{"compound": "Ti4CO5", "space_group": "C2/m", "method": "r²SCAN+rVV10", "B0 [GPa]": 153}
{"compound": "PtPb2", "space_group": "Fm-3m", "method": "r2SCAN meta-GGA", "B0 [GPa]": 80}
{"compound": "dititanium nitride", "space_group": "P4/nmm", "method": "r2SCAN meta-GGA", "B0 [GPa]": 202}
{"compound": "Mo3Te4", "space_group": "R-3", "method": "r2SCAN meta-GGA", "B0 [GPa]": 37}